First-principles data

a free-standing (001) film of 9 cation layers cut from rutile (P42/mnm) TiO2, bare by r2SCAN+rVV10 (remark: not checked against measurements) → avg. bond length (cation layer no. 1 from the surface, top/bottom avg.) 1.823 Å, avg. bond length (cation layer no. 2 from the surface, top/bottom avg.) 1.943 Å, avg. bond length (cation layer no. 3 from the surface, top/bottom avg.) 1.925 Å, avg. bond length (cation layer no. 4 from the surface, top/bottom avg.) 1.944 Å, avg. bond length (cation layer no. 5 from the surface, top/bottom avg.) 1.949 Å
free-standing ZrO2 slab (parent phase: polar orthorhombic Pca21, orientation: (010), cation layers: 6), polar axis c, with 1 HCl taken up on each face per 27 Å² cell by r2SCAN+rVV10 (remark: not checked against measurements) → avg. bond length (cation layer no. 1 from the surface, top/bottom avg.) 2.167 Å, avg. bond length (cation layer no. 2 from the surface, top/bottom avg.) 2.149 Å, avg. bond length (cation layer no. 3 from the surface, top/bottom avg.) 2.151 Å
unsupported (001) nanosheet comprising 2 cationic layers of t-HfO2 (P42/nmc), indexed on a 3.6 × 3.6 × 5.2 Å cell, with 2 H2O taken up on each face per 25 Å² cell by r2SCAN+rVV10 (remark: not checked against measurements; the film left that phase as it relaxed, and what it became depends on the search) → avg. bond length (cation layer no. 1 from the surface, top/bottom avg.) 2.164 Å
a free-standing (101) film of 12 cation layers cut from polar orthorhombic (Pca21) Hf0.5Zr0.5O2, polar axis c, Hf and Zr in alternate planes, 1×2 cell, with 1 × (O²⁻ added on the positive face and O²⁻ taken off on the negative face) per 74 Å² cell by r2SCAN+rVV10 (remark: not checked against measurements) → average nearest-neighbour bond length in cation plane 1 starting from the polarisation's positive face 2.046 Å, average nearest-neighbour bond length in cation plane 2 starting from the polarisation's positive face 2.125 Å, average nearest-neighbour bond length in cation plane 3 starting from the polarisation's positive face 2.139 Å, average nearest-neighbour bond length in cation plane 4 starting from the polarisation's positive face 2.140 Å, average nearest-neighbour bond length in cation plane 5 starting from the polarisation's positive face 2.140 Å, average nearest-neighbour bond length in cation plane 6 starting from the polarisation's positive face 2.139 Å
free-standing wz-ZnO(10-10) (bulk space group P6_3mc, thickness of 5 cation layers), bare by r2SCAN+rVV10 (remark: not checked against measurements) → avg. bond length (cation layer no. 1 from the surface, top/bottom avg.) 1.922 Å, avg. bond length (cation layer no. 2 from the surface, top/bottom avg.) 1.969 Å, avg. bond length (cation layer no. 3 from the surface, top/bottom avg.) 1.969 Å